DFT results

formula & space group & case & functional & work function φ [eV] & expt. \\
\hline
CoSn & P6/mmm & (10-10) surface, no spin & RPBE & 4.13 & - \\
praseodymium magnesium germanide (PrMgGe) & P4/nmm & (001) facet & r2SCAN & 2.75 & - \\
beta-GaNi & - & (221) facet, no spin & r2SCAN & 4.70 & - \\
Hf-Pd compound HfPd$_5$ & Cmmm & (010) facet & r2SCAN+rVV10 & 4.74 & - \\
Ho-In compound HoIn & Pm-3m & (110) facet & r2SCAN & 3.72 & - \\
platinum telluride (PtTe) & R-3m & (0001) facet & vdW-DF-cx & 4.70 & - \\
Sc2Co2Al & Immm & (001) surface & r2SCAN & 2.54 & - \\
C40 NbSi2 & P6222 & (10-11) surface & LDA & 4.83 & NbSi2 (P6222): work function 4.34 eV \\
Sc3AgGa2 & P-3m1 & (01-14) surface & r2SCAN & 3.96 & - \\
AgAsSe & Pnma & (010) facet & r2SCAN & 5.20 & - \\
CaZn2Ga & Pnma & (210) surface & r2SCAN & 3.29 & - \\
europium zinc antimonide (Eu$_{11}$Zn$_6$Sb$_{12}$) & C2/m & (001) facet & r2SCAN+rVV10 & 3.91 & - \\
Co-Ni-Al compound CoNiAl$_2$ & P4/mmm & (110) facet & r2SCAN & 4.91 & - \\
Co & Im-3m & (321) surface & r2SCAN & 4.55 & Co (hcp, P63/mmc): work function 5 eV \\
Fe-Co-Al compound Fe$_3$Co$_4$Al & P4/mmm & (112) facet & RPBE & 4.63 & - \\
Ba-Rh-Sn compound Ba$_3$Rh$_4$Sn$_4$ & I-43m & (110) facet & r2SCAN & 2.24 & - \\
gadolinium manganese boride (GdMnB$_4$) & Pbam & (041) facet & r2SCAN & 3.79 & - \\
cesium tungsten nitride (Cs$_3$W$_2$N$_5$) & I4$_1$ & (120) facet & r2SCAN & 3.14 & - \\
niobium carbide (Nb$_3$C$_2$) & C2/m & (101) facet & r2SCAN & 3.77 & - \\
Ta-Mn compound Ta$_2$Mn & I4/mmm & (110) facet, no spin & r2SCAN & 4.55 & - \\
Ti-Rh-Sn compound TiRh$_2$Sn$_2$ & Pmmn & (100) facet & r2SCAN & 4.30 & - \\
Pt3Sn2 & Pnma & (100) surface & r2SCAN & 4.55 & - \\
Fe-Co-Pt compound FeCoPt$_2$ & P4/mmm & (212) facet & r2SCAN & 4.76 & - \\
calcium gold silicide (CaAu$_2$Si) & Cmcm & (110) facet & r2SCAN & 3.39 & - \\